At the a test of r2SCAN+U's magnetic order (no splitting calculated) level, tetragonal MnTeO4 in I4_1md, no. 109 (remark: not an altermagnet) shows a mean altermagnetic splitting in HSE06 of 0.000 eV. At the r2SCAN+U level, CoFe2In3AlO10 in R3m (remark: the magnetic order is undecided) shows a largest atomic moment of 3.82 μB and a magnetisation of 0.00 T. At the r2SCAN meta-GGA level, orthorhombic Mn-Al compound MnAl2 in Immm, no. 71 shows a gain of a spin spiral over the lowest collinear order of 13.7 meV per magnetic atom, a twist of the spin spiral of 323 ° per nm, a period of the spin spiral of 11 Å and an angle from collinear of the spiral's nearest spins that turn of 90 °. At the r2SCAN+DMFT at 600 K with a fixed double counting, paramagnetic level, monoclinic copper nickel sulfide CuNiS4 in P2_1/c, no. 14 (double counting: fixed, bands: r2scan, kelvin: 600) shows a paramagnet's gap by DMFT of 0.0 eV, a paramagnet's largest lasting local moment along one axis by DMFT of 0.45 μB and a largest instantaneous local moment along one axis by DMFT of 1.13 μB. According to r2SCAN+U, monoclinic potassium nickel oxide KNiO2 in C2/c, no. 15 has a magnetic moment of 0.00 μB per atom. At the HSEsol level, cubic titanium iridium phosphide TiIrP in F-43m, no. 216 shows a formation energy of -1.16 eV per atom. At the r2SCAN+rVV10 level, monoclinic tungsten selenide WSe5 in P2_1, no. 4 shows a volume of 26.4 Å³ per atom. According to r2SCAN meta-GGA, orthorhombic Mg-Hf-Mn compound MgHfMn2 in Pmc2_1, no. 26 has a largest atomic moment of 3.54 μB, a magnetisation of 0.00 T, a size of the spin polarisation at Fermi level of 0.00 % and a lead of parallel spins over the best other order of -101 meV per magnetic atom. According to r2SCAN+rVV10, orthorhombic indium aluminum tin oxide InAlSnO4 in Pnma, no. 62 has a calculated band gap of 2.86 eV. At the HSE06 hybrid DFT level, cubic Be7C2N2 in Fd-3m, no. 227 shows a calculated least direct gap of 2.31 eV. According to r2SCAN meta-GGA, Ca7SnO8 in R3m (no spin) has a volume of 14.2 Å³ per atom. At the r2SCAN+U level, orthorhombic cobalt iron oxide CoFe2O4 in Imma, no. 74 shows a magnetic moment of 0.43 μB per atom. When CoFe2O4 (spinel, Fd-3m) is measured, the saturation moment per atom is 0.529 μB. At the r2SCAN+U level, Cr2VO5 in P2/c shows a formation energy of -2.39 eV per atom. According to DFT (PBEsol), trigonal Cr-Ru-Al compound Cr2Ru3Al(11-20) in P-3m1, no. 164 has a work function of 4.96 eV. According to r2SCAN meta-GGA, rhombohedral zirconium tungsten boride ZrW2B6 in R-3m, no. 166 has a bulk modulus of 298 GPa. At the PBEsol+DMFT at 600 K with a fixed double counting level, orthorhombic MnAl6 shows a magnetic ions' share of the states at the poorer edge of the gap by DMFT, taken as 0 if there is no gap or a wide band sets it of 0.00 %. According to r2SCAN meta-GGA, orthorhombic samarium cobalt silicide SmCoSi2 in Cmcm, no. 63 has a formation energy of -0.74 eV per atom. According to r2SCAN meta-GGA, tetragonal europium dysprosium silicide Eu3Dy2Si3 in I4/mcm, no. 140 has a volume of 26.4 Å³ per atom. According to r2SCAN meta-GGA, orthorhombic silver scandium molybdenum oxide AgScMoO5 in Cmce, no. 64 has a magnetic moment of 0.00 μB per atom. At the r2SCAN meta-GGA level, Fe3Ir4Ga in Im-3m shows a formation energy of -0.28 eV per atom. At the r2SCANh level, monoclinic lanthanum aluminum oxide LaAlO3 in C2/c, no. 15 shows a magnetic moment of 0.00 μB per atom. At the r2SCAN+rVV10 level, orthorhombic francium potassium antimonide Fr2KSb in Pmn2_1, no. 31 shows a magnetic moment of 0.00 μB per atom. According to r2SCAN meta-GGA, monoclinic copper iridium oxide Cu2IrO4 in P2/m, no. 10 has a density of 8.38 g/cm³, an energy above competing phases of 51 meV/atom, a cohesive energy of 4.55 eV/atom and a states at Fermi level of 0.22 per eV per atom. According to r2SCAN meta-GGA, tetragonal AgCu2AsS4(0 0 1) in I-42m, no. 121 (remark: may be polar) has a surface energy of 0.57 J/m².